Computed values

SrAgBiS3 in P21/m by DFT (PBEsol) → volume per atom 24 Å³ per atom
Ga1 Pt1 Si1 in P4/nmm, #129 by SevenNet-l3i5 (machine-learned potential) → volume per atom 17 Å³ per atom